Task: estimate the WC result for ZnGeN2 (zinc germanium nitride) [I-42d] (remark: doubtful: it includes the strain energy of another functional's geometry).
Answer: energy of formation -0.28 eV per atom

Task: estimate the r²SCAN result for KRbNa2Cd2Te4 [C222].
Answer: energy of formation -0.96 eV per atom

Task: estimate the r2SCAN+D3(BJ) result for LiCa2NS [P4/mmm].
Answer: energy of formation -1.50 eV per atom

Task: estimate the r²SCAN result for ordered InAs0.8Sb0.2 [R3m].
Answer: energy of formation -0.34 eV per atom

Task: estimate the SevenNet-l3i5 (machine-learned potential) result for PbPdBr6 [R-3m].
Answer: energy of formation -0.56 eV per atom

Q: What does PET-MAD-S 1.6 (machine-learned potential) give for tetragonal potassium azide [I4/mcm]?
A: The energy of formation is -0.25 eV per atom.
In experiments on KN3 (I4/mcm), the formation enthalpy is -0.33 kcal/mol.

Q: What does optB88-vdW give for YZnIn5 [P4/mmm]?
A: The energy of formation is -0.18 eV per atom.

Q: What does r²SCAN give for RbPBr6 [C2/m]?
A: The energy of formation is -0.80 eV per atom.

Task: estimate the MS1 result for ordered Mg0.25Cd0.75Te0.75S0.25 [Cm] (remark: doubtful: it includes the strain energy of another functional's geometry).
Answer: energy of formation -0.64 eV per atom

Q: What does LAK give for YPd2Al [P63/mmc] (remark: doubtful: it includes the strain energy of another functional's geometry)?
A: The energy of formation is -0.84 eV per atom.

Task: estimate the SevenNet-0+D3(BJ) (machine-learned potential) result for ordered BiSbS0.5Se0.5Te2 [Cm].
Answer: energy of formation -0.24 eV per atom

Q: What does TPSS give for AlZn2AgO4 [I-42m] (remark: doubtful: it includes the strain energy of another functional's geometry)?
A: The energy of formation is -1.63 eV per atom.

Task: estimate the r²SCAN result for Zr4Cu3In [P4/mmm].
Answer: energy of formation -0.13 eV per atom

Q: What does MACE-MPA-0 (machine-learned potential) give for K2SiP2 [Ibam]?
A: The energy of formation is -0.50 eV per atom.

Task: estimate the LDA result for ordered CuGaS1.5Te0.5 [P3m1].
Answer: energy of formation -0.29 eV per atom

Q: What does r2SCAN+SOC give for ScPdCuSn [F-43m]?
A: The energy of formation is -0.64 eV per atom.